the gas-phase dissociative electron attachment e⁻ + WF5(NEtMe) → WF4(NEtMe)⁻ + F was studied in r²SCAN-D4//ωB97X-D3(BJ) (remark: not checked against measurements), where its 0 K thermochemical threshold energy equals 3.73 eV.
atomic H adsorbed on Al-terminated RuAl(100) precovered with 14.9 F per nm² (1.07 nm² cell) was studied in rev-vdW-DF2 (remark: this method missed its lab check on clean surfaces; the surface itself rearranges), where its ΔE_f (vs. H₂(g)) equals -0.40 eV and its coverage-induced change in adsorption energy from the clean surface (positive if weaker) equals -0.21 eV.
amorphous InGaZnO₄ with OH (rearranged, 5.2 HCl adsorbed per nm²) (1.16 nm^2 surface supercell) was studied in r²SCAN+rVV10 (remark: a rebuilt layer, which a real surface needn't reach; from a provisional projection; one patch of a glass that a learned potential made), where its ⟨ICOHP⟩ of intact In–O back bonds, before modification, surface In sites taking up 1 added Cl equals -3.54 eV and its mean ICOHP of the intact In–O back bonds after modification, for surface In bonded to 1 added Cl equals -3.11 eV.
Within LAK on r²SCAN geometries, an In atom (neighbours O at 2.08, 2.11, 2.12, 2.13 and 2.20 Å; nearest metal Zn at 3.06 Å; 3.22 Å from the defect) at an O vacancy (charge +1; the missing O was bonded to 1 In and 2 Ga; nearest metals Ga at 1.9 Å, In at 2.6 Å, Ga at 2.8 Å, In at 3.2 Å and Ga at 3.5 Å) in amorphous In-Ga-Zn oxide (In:Ga:Zn = 2:3:1) (remark: a learned potential made the glass; it may ionize in a larger cell; this form is never the stable one in HSE06) is found to have a s-channel spin population in the atom's projector augmented-wave sphere of 0.004 electrons, a p component of the local spin magnetization in the PAW sphere of -0.001 electrons and a spin-up minus spin-down d occupation in the atom's PAW sphere of 0.000 electrons.
gaseous SnMe3(dmae)⁺ (doublet, cation of: (2-dimethylaminoethoxo)trimethyltin) was studied in ωB97X-D3(BJ), where its maximum C-Sn-N angle equals 105 deg, its min ∠C-Sn-O equals 100 deg, its maximum C-Sn-O angle equals 103 deg and its ∠N–Sn–O equals 2 deg.
Within HSE06, a monovacancy neighboring a Te substitutional (V_Si–Te_Si) in elemental silicon (overall spin moment 1 μB when the defect charge is -1, 0 μB when it is -2) (remark: it has rearranged away from the named sites; one vibration describes it poorly; such values missed their lab check) is found to have a dimensionless Huang–Rhys coupling constant S for the defect relaxing in charge state -1 from its charge -2 geometry of 39, a 1D effective phonon energy ħΩ, charge -1, -1/-2 CCD of 8 meV, a dimensionless Huang–Rhys coupling constant S for the defect relaxing in charge state -2 from its charge -1 geometry of 45, a 1D effective phonon energy ħΩ, charge -2, -1/-2 CCD of 6 meV and a PL FWHM (0 K, hole capture, initial charge -2) of 0.03 eV.
Within HSE06, Mo at an interstitial site (Moᵢ) in monoclinic hafnium(IV) oxide (total spin moment of 2 μB in the +2 charge state and 1 μB in the +1 charge state, with a metastable structure in the +1 charge state) is found to have a total mass-weighted distortion ΔQ (+2/+1) of 2.27 amu^½ Å and a max. atomic displacement, +2/+1 of 0.10 angstrom.
Within ωB97M-V//ωB97X-D3(BJ), the gas-phase dissociative ionization e⁻ + SiHMe3 → SiMe3 + H⁺ + 2 e⁻ (remark: not checked against measurements) is found to have a 0 K thermochemical threshold energy of 17.50 eV.
Within rev-vdW-DF2//r²SCAN+rVV10, the etch step (*Ge)2SiF2 + HF(g) + H2O(g) → (*Ge)SiF3 + *GeH + H2O(g) (HF breaking the Si-Ge back bond, with H2O as the proton's relay; once the site has reacted with 1 HF) on Si0.5Ge0.5(100)-(2×1), with one H on each dimer atom (at a site where one Si atom starts bonded to F at 1.60, F at 1.60, Ge at 2.37, Ge at 2.37 Å, 1.22 nm² cell) (remark: r2SCAN+rVV10 missed its lab check on barriers; a higher saddle may lie on the way; one random arrangement of the alloy; the saddle covers only a later part of the step) is found to have a barrier height measured from the adsorbed state of 1.00 eV and a saddle-point energy relative to the separated reactants of 0.25 eV.
Mg at the Σ5 (001) twist grain boundary in bcc Mo (substituting on the most open Mo site, one solute atom per 0.99 nm²) was studied in r2SCAN (remark: this method missed its lab check), where its ΔE_seg (bulk Mo substitutional reference, negative = exothermic segregation) equals -0.33 eV.
BuNH2 adsorbed on α-cristobalite SiO2(101) with 4.9 single silanols per nm² (0.61 intact molecules per nm²) was studied in RPBE-D3//r²SCAN+rVV10 (remark: the same calculation in r2SCAN+rVV10 missed its lab check), where its binding energy to the surface (negative if bound) equals -0.99 eV.
a freestanding (100)-oriented film of rocksalt GaN (Fm-3m, 6 cation layers thick) (without adsorbed species) was studied in one-shot HSE06 on r²SCAN+rVV10 orbitals and geometries (remark: not checked against measurements), where its surface energy (mean of both faces) equals 1.02 J/m², its energy above the bulk wurtzite phase (P63mc) equals 1161.3 meV per cation and its energy of the crystal that it was cut from relative to the bulk wurtzite (P63mc) phase equals 971.7 meV per cation.
Mg on Si's site in 4H-SiC (space group P63mc) (4H polytype, charge -1, spin 1/2, on the quasi-cubic site of Si, about Cs symmetry, nucleus: C with 3 Si at 1.85 to 1.86 Å and 1 Mg at 2.18 Å, with the most spin) was studied in DD-PBE0 on HSE06 geometries, where its A_iso(¹³C) equals 37.0 MHz, its dipolar ¹³C hyperfine coupling constant T (A∥ = a_iso + 2T) equals 44.2 MHz and its integrated spin magnetization in the atom's Voronoi volume equals 0.465 electrons.
Within r2SCAN, an O atom (bonded to 1 In and 3 Zn; 3.65 Å from the defect) at interstitial H (charge -1; as a hydroxyl; nearest metals In at 2.3 Å, Zn at 2.4 Å, Zn at 2.5 Å, Zn at 2.5 Å and Zn at 2.6 Å) in a-InZnO (In:Zn = 1:5) (remark: such values missed their lab check; a learned potential made the glass; metals trap two of the electrons, and in HSE06 such forms are almost never as stable as charge +1) is found to have a ¹⁷O NMR quadrupolar coupling parameter C_Q of -2.45 MHz and a quadrupolar asymmetry parameter η_Q of 0.78.
Within r²SCAN on r²SCAN+rVV10 geometries, one N2 molecule in Si₄₄N₆₂H₂₆ supercell representing amorphous SiN:H with 20 at% H (lowest-energy interstitial site of one cell, centre 2.13 Å from the nearest pristine host atom, shortest contact with the host N···H 2.11 Å) (remark: not checked against measurements; the glass is a bond-switching model; for the intact gas, which may also react with the glass) is found to have a solution energy E_sol (gas-phase reference, negative = bound) of 0.72 eV.
the gas-phase ion-pair formation e⁻ + BH2Me → BHMe⁺ + H⁻ + e⁻ was studied in r²SCAN-D4//ωB97X-D3(BJ) (remark: not checked against measurements), where its 0 K thermochemical threshold energy equals 10.67 eV.